Computed values

- In2Ga2S3Se (space group Cm), sheet, 1 layer: rev-vdW-DF2 cleavage energy 0.3 J/m²
- SnHfS4 (space group P21/m), freestanding sheet, 1 layer thick: rev-vdW-DF2 cleavage energy 0.3 J/m²
- ordered WS1.5Se0.5 (space group Pc), freestanding sheet, 1 layer thick: PET-OMat-S+D3(BJ) (machine-learned potential) cleavage energy 0.5 J/m²
- WSSe (space group Pnma), freestanding sheet, 1 layer thick: rVV10 cleavage energy 0.4 J/m²
- ScSCl (space group Pmmn), freestanding sheet, 1 layer thick: rev-vdW-DF2 cleavage energy 0.2 J/m²
- TaHf2Se6 (space group R-3), freestanding sheet, 1 layer thick: r²SCAN+rVV10 cleavage energy 0.3 J/m²
- SrS2O6 (space group R3), freestanding sheet, 3 monolayers: rVV10 cleavage energy 0.1 J/m²
- Sn2TaZrSe8 (space group P2/m), freestanding sheet, 1 layer thick: rVV10 cleavage energy 0.4 J/m²
- SiTe (space group Cmc21), freestanding sheet, 2 monolayers: PET-OMat-S+D3(BJ) (machine-learned potential) cleavage energy 0.4 J/m²
- SiSe (space group Cmc21), freestanding sheet, 1 layer thick: vdW-DF-cx cleavage energy 0.3 J/m²
- CdI2-type CaI2 (space group P-3m1), sheet, 2 layers: rVV10 cleavage energy 0.2 J/m²
- SiSe2 (space group P-4m2), freestanding sheet, 3 monolayers: PET-OMat-S+D3(BJ) (machine-learned potential) cleavage energy 0.3 J/m²